DFT results

## amorphous Ga2O3, O atom (neighbours Ga at 1.81 Å (which has 4 O), Ga at 1.96 Å (5 O), Ga at 2.01 Å (4 O); 2.83 Å from the defect) at an O vacancy holding two H (charge +1; as one H on metal and a hydroxyl; the missing O was bonded to 3 Ga; nearest metals Ga at 1.9 Å, Ga at 1.9 Å, Ga at 2.5 Å, Ga at 3.3 Å and Ga at 3.5 Å)
LAK on r²SCAN geometries results
remark: a learned potential made the glass; this form is never the stable one in HSE06
spin-up minus spin-down s-electron count in the atomic PAW sphere: 0.011 electrons
on-site p spin magnetisation within the PAW radius: 0.069 electrons